Computed values

Within r2SCAN+D3(BJ)+SOC, BiLuLi₂Te₄ (space group P2/m) is found to have a formation energy of -1.00 eV/atom. Within r2SCAN, AgK₂SbO₄ (space group I4̄) (ε_biax = -1% in the (001) plane) is found to have a strain normal to the (001) plane of 1.588 %. PtTi₂Si₂ (space group C2/m) was studied in HSE06, where its volume equals 14.8 Å³/atom. Al2Ga2Sb3As (space group P3m1) was studied in r2SCAN, where its density equals 4.794 g/cm³, its mean distance to the nearest neighbour equals 2.582 Å, its lattice constant a equals 4.253 Å, its lattice constant c equals 14.01 Å and its mean distance from the Sb site to its 4 nearest neighbours equals 2.637 Å. Within MACE-MPA-0 (machine-learned potential), LiTiPtTl (space group F-43m) (remark: without LO-TO splitting) is found to have a highest zone-center phonon of 376 cm-1. In₂RbKAs₂O (space group Cm) was studied in MS2 (remark: doubtful: it includes the strain energy of another functional's geometry), where its formation energy equals -0.79 eV/atom. VGaO₄ (space group I4̄) (at a pressure of 2 GPa) was studied in HSE06, where its calculated band gap equals 5.07 eV. Within r2SCAN, B₄CO₄ (space group I4̄) is found to have a formation energy of -1.85 eV/atom. GaMg₂AgO₄ (space group I4̄2m) was studied in PBEsol (remark: without LO-TO splitting), where its highest zone-center phonon equals 631 cm-1. Within HSE06, Cu4Hg2SiGeS8 (space group Pm) is found to have a mean distance from the Hg site to its 4 nearest neighbours of 2.565 Å. ordered Si₀.₅Sn₀.₅ (space group P3m1) was studied in HSE06, where its calculated band gap equals 0.00 eV. ordered Cd₀.₇₅Zn₀.₂₅S₀.₅Te₀.₅ (space group R3m) was studied in r2SCAN, where its volume equals 28.5 Å³/atom.